Computed values

When Co<sub>2</sub>FePd<sub>2</sub> in No. 107 is calculated with r2SCAN (remark: doubtful: it relaxed to a cell whose proportions differ from the given one's by over 8%), the lowest optical phonon at the zone centre (negative if imaginary) is 105.5 cm⁻¹.